First-principles data

According to PET-MAD-S 1.6 (machine-learned potential), the (001) face of Au₆Ag₅In [Immm] (18.2 Å thick) has a surface formation energy of 1.07 J/m².

According to r²SCAN, V(Ga)× (site 5 of 6) in InGa₆As₇ [Cm] (42-atom supercell) has an avg. 1NN radial relaxation around the defect (+ outward, − inward) of -0.150 angstrom and a largest atomic shift in the host crystal of 0.248 angstrom.

According to r2SCAN+D3(BJ), N substituting for O (site 2 of 6) in Sc3ZrO6 [P21/m] (1 in 24) has a density of states N(E) averaged over approximately EF ± 0.4 eV of 0.070 states/eV per atom.

At the HSE06 level, Ta substituting for Y in Y2Pd4InGe3 [C222] (1 in 6) shows a substitution energy E_sub of 3.14 eV.

According to r²SCAN, Ta2MoMnRu2 [I4mm] has a ρ_calc of 13.25 g/cm3, an average nearest-neighbour interatomic distance of 2.650 angstrom, a lattice parameter a of 4.251 angstrom, a lattice parameter c of 19.83 angstrom, a mean Ta–neighbor distance (14 nearest neighbors) of 2.860 angstrom and a mean Mo–neighbor distance (14 nearest neighbors) of 2.892 angstrom.

According to vdW-DF2, Ca₂Cr₂O₅ [Cm] (remark: not the ground state) has a largest atomic spin magnetic moment of 2.695 μ_B.

According to LDA, Fe substituting for Ni (4-fold site) in Ni2VS4 [Imma] (1 in 8) has a density of states N(E) averaged over approximately EF ± 0.4 eV of 0.658 states/eV per atom, a spin polarization around the Fermi energy of 1.18 %, a net spin magnetization integrated over the cell of 2.537 μ_B and a largest atomic spin magnetic moment of 1.137 μ_B.

At the N12 level, Nᵢ× in CaAg₃Ga₂ [P6/mmm] (36-atom cell, chemical potentials of the pure elements) (remark: doubtful: it includes the strain energy of another functional's geometry) shows a defect formation energy of 0.81 eV.

At the r²SCAN level, SrY4Se5 [R-3m] shows a density of states N(E) averaged over approximately EF ± 0.4 eV of 0.399 states/eV per atom.

At the PBEsol level, Pd₂Au₅Zn [Pbam] shows a density of states N(E) averaged over approximately EF ± 0.4 eV of 0.290 states/eV per atom.

According to r2SCAN+D3(BJ), a 2D sheet of ReSeTe has an ionisation energy of 5.04 eV.

At the evGW0@r2SCAN level, GaAl₅PAs₅ [Pmm2] shows a calculated max. energy gap near EF of 1.816 eV and a calculated energy separation between the highest filled and lowest empty states of 1.816 eV.

According to MACE-MPA-0 (machine-learned potential), CoCu₂Al₄ [Cm] has a compression modulus of 116 GPa.

According to r²SCAN, the (10-10) face of Y₂SiSe [R-3m] (7.0 Å thick) has a work function φ of 3.81 eV.

At the PBEsol level, the (11-20) face of BaIr [P6₃/mmc] (5.3 Å thick) (remark: doubtful) shows a density of states N(E) averaged over approximately EF ± 0.2 eV of 0.478 states/eV per atom.

At the r²SCAN level, TiNb2 [I4/mmm] shows a density of states N(E) averaged over approximately EF ± 0.2 eV of 1.743 states/eV per atom and an average electron speed at the Fermi level of 3.232 10⁵ m/s.